Simulation summary

tetragonal Hf4ZrC5 [I4/mmm], +1.5% (001) biaxial strain, out-of-plane dimension fixed
functional: DFT-PBE
density of states within about 0.2 eV of the Fermi level: 0.136 states/eV per atom
energy relative to the unstrained cell: 10.10 meV/atom
mean in-plane stress, positive in tension: 8.319 GPa

orthorhombic Ta3NbC4 [Cmmm], uniaxial [010] strain of -3%
functional: DFT-PBEsol
density of states within about 0.2 eV of the Fermi level: 0.330 states/eV per atom

trigonal CaCd2AsBi [P3m1], in the unit cell of CaMg2AsBi
functional: PW91
density of states within about 0.2 eV of the Fermi level: 0.046 states/eV per atom

tetragonal BaCuRuAs2 [I-4m2], uniaxial [001] strain of +1%
functional: DFT-PBE
density of states within about 0.2 eV of the Fermi level: 0.745 states/eV per atom
energy relative to the unstrained cell: 0.301 meV/atom
uniaxial stress, positive in tension: 0.444 GPa

trigonal MgGe2SnTe5 [P3m1]
functional: DFT-PBE
density of states within about 0.2 eV of the Fermi level: 0.614 states/eV per atom

orthorhombic Ge7Sn [Amm2]
functional: GFN1-xTB (tight binding)
density of states within about 0.2 eV of the Fermi level: 0.028 states/eV per atom

Li3Ga2 [R-3m]
functional: SCAN
density of states within about 0.2 eV of the Fermi level: 0.176 states/eV per atom

hexagonal TiMoS4 [P-6m2], in the unit cell of MoWS4
functional: PBE+D3(BJ)
remark: doubtful
density of states within about 0.2 eV of the Fermi level: 0.153 states/eV per atom

tetragonal MoCoSi4 [P4/mmm]
functional: DFT (r2SCAN)
density of states within about 0.2 eV of the Fermi level: 0.317 states/eV per atom

monoclinic GeSi6C [Pm], uniaxial [010] strain of +2.4%
functional: DFT-PBEsol
density of states within about 0.2 eV of the Fermi level: 0.089 states/eV per atom
energy relative to the unstrained cell: 4.471 meV/atom
uniaxial stress, positive in tension: 3.575 GPa

trigonal SnReS2Se2 [P3m1], ε_biax = +1.5% in the (0001) plane
functional: DFT (LDA)
density of states within about 0.2 eV of the Fermi level: 0.427 states/eV per atom

FePb2SbO6 [P4/mmm], at 4 GPa
functional: optB88-vdW
density of states within about 0.2 eV of the Fermi level: 0.282 states/eV per atom
spin polarisation near the Fermi level: -66.51 %
largest spin moment on one atom: 3.606 μB